First-principles data

## beta-quartz SiO2
GGA-PBE results
remark: doubtful
harmonic mean of the directional hole effective masses: 2.739 mₑ

## CeO2 in I41/amd
GGA-PBE results
density ρ: 5.227 g/cm3
nearest-neighbor distance averaged over all atoms: 2.247 Å
lattice constant a: 4.312 Å
lattice parameter c: 11.77 Å
closest interatomic contact involving cerium: 2.247 Å
experiment: CeO2 (fluorite, Fm-3m): density = 7.13 g/cm³